TaV2 Laves phase in Fd-3m, #227 by DFT (r2SCAN) → electronic density of states near the Fermi level (within about 0.4 eV) 1.361 states/eV per atom
9R-BaO3Ru, Mg substituting for Ru (MgRu) (site 2 of 2), 1 in every 6 substituted by DFT (r2SCAN) (remark: doubtful: the average over energy may be far from the value at the Fermi level itself, and can even change the other way) → electronic density of states near the Fermi level (within about 0.4 eV) 0.587 states/eV per atom
AgCuGe2Sr in I-4m2, #119, neutral Ag interstitial (Ag(i)), simulation box of 25 atoms by OFR2 → electronic density of states near the Fermi level (within about 0.4 eV) 0.310 states/eV per atom
Pt2Sn2Zn3 in P63/mmc, #194 by HSE12s → electronic density of states near the Fermi level (within about 0.4 eV) 0.233 states/eV per atom
CrFeGa2Rh4 in P4/mmm, #123, Pd substituting for Rh (PdRh), 1 in every 16 substituted by DFT (PBEsol) → electronic density of states near the Fermi level (within about 0.4 eV) 0.876 states/eV per atom, spin polarisation near the Fermi level 0.39 %, total spin moment ms of the cell 29.61 μ_B, largest atomic spin magnetic moment 3.212 μ_B
ZrPt7Ge2 in Fmmm, Fe substituting for Pt (10-fold site), 1 in 21 by r2SCAN+rVV10 → electronic density of states near the Fermi level (within about 0.4 eV) 0.302 states/eV per atom, spin polarisation near the Fermi level -7.99 %, total spin moment ms of the cell 2.393 μ_B, largest atomic spin magnetic moment 2.839 μ_B
Y2Ni4AlSi3 in P-4m2, neutral Si vacancy (4-fold site), 30-atom cell by r2SCAN+SOC → electronic density of states near the Fermi level (within about 0.4 eV) 0.641 states/eV per atom
AgCo3Cu3 in P63mc, #186, Mn substituting for Cu (MnCu) (site 1 of 3), doped with 16.7% manganese by DFT (LDA) → electronic density of states near the Fermi level (within about 0.4 eV) 0.852 states/eV per atom, spin polarisation near the Fermi level -34.33 %, total spin moment ms of the cell 7.929 μ_B, largest atomic spin magnetic moment 1.665 μ_B
Pd5Ti2 in P-1, #2, neutral Pd-site vacancy (VPd) (next to 8 Pd and 4 Ti), simulation box of 28 atoms by hybrid DFT (HSE06) → electronic density of states near the Fermi level (within about 0.4 eV) 0.509 states/eV per atom
AsB2Nb5 in Fmmm, #69, neutral H at an interstitial site (H(i)), simulation box of 32 atoms by r2SCAN+rVV10 → electronic density of states near the Fermi level (within about 0.4 eV) 0.293 states/eV per atom
ordered LaIn0.2Al0.8 in P4/mmm, #123, Pb substituting for Al (PbAl) (site 2 of 2), 1 in every 16 substituted by DFT (PBEsol) → electronic density of states near the Fermi level (within about 0.4 eV) 0.597 states/eV per atom
In3Pd13 in Amm2, #38, neutral Pd-site vacancy (VPd) (site 2 of 7), simulation box of 32 atoms by hybrid DFT (HSE06) → electronic density of states near the Fermi level (within about 0.4 eV) 0.460 states/eV per atom
Ba2Rh in P-3m1, neutral Rh vacancy, 27-atom cell by DFT (r2SCAN) → electronic density of states near the Fermi level (within about 0.4 eV) 0.663 states/eV per atom
ScZr9In2 in P4/mmm by DFT (LDA) → electronic density of states near the Fermi level (within about 0.4 eV) 1.154 states/eV per atom
Hf2Ir5Pt in Pbam, #55, neutral H at an interstitial site (H(i)), simulation box of 32 atoms by DFT (r2SCAN) → electronic density of states near the Fermi level (within about 0.4 eV) 0.481 states/eV per atom
CdSnBi2 in I-42d, neutral Cd vacancy, 32-atom cell by hybrid DFT (HSE06) (remark: doubtful) → electronic density of states near the Fermi level (within about 0.4 eV) 0.319 states/eV per atom